## GeSnS2Te2 (space group P3m1, trigonal)
HSE06+D3(BJ) results
density of states within about 0.2 eV of the Fermi energy: 0.218 states/eV per atom

## PbGeP2 (space group I-42d, tetragonal), using the CdGeP2 cell parameters
r2SCAN-L results
density of states within about 0.2 eV of the Fermi energy: 0.240 states/eV per atom

## NbRuCuAl (space group F-43m, cubic)
LDA results
density of states within about 0.2 eV of the Fermi energy: 0.920 states/eV per atom
Fermi velocity averaged over the Fermi surface: 2.607 10⁵ m/s

## NbAlN2 (space group P3m1, trigonal)
MS-PBEl results
density of states within about 0.2 eV of the Fermi energy: 0.448 states/eV per atom
Fermi velocity averaged over the Fermi surface: 3.113 10⁵ m/s

## TaNb6Pd (space group I4/mmm)
r2SCAN+rVV10 results
density of states within about 0.2 eV of the Fermi energy: 0.766 states/eV per atom

## BaLuCu2Ge2 (space group P-3m1, trigonal)
HSE06 results
density of states within about 0.2 eV of the Fermi energy: 0.328 states/eV per atom

## TaW2Mo2 (space group I4/mmm, tetragonal)
LDA (VWN) results
density of states within about 0.2 eV of the Fermi energy: 0.390 states/eV per atom

## Y3ScC2Se2 (space group P3m1)
optB88-vdW results
density of states within about 0.2 eV of the Fermi energy: 0.055 states/eV per atom